First-principles data

formula  symmetry  system  method  remark  isotropic ¹³⁹La hyperfine coupling a [MHz]  axial ¹³⁹La hyperfine coupling b (A∥ = a + 2b) [MHz]
hexagonal La2O3  P-3m1  Al on La's site next to Sr on La's site, charge 0, spin 1/2, about C1 symmetry, nucleus: La with 7 O at 2.33 to 2.70 Å, 2.63 Å from the atom with the most spin  PBEsol on HSE06 geometries  a lower, rearranged state exists; the isotropic part lacks core polarization  -11.6  24.3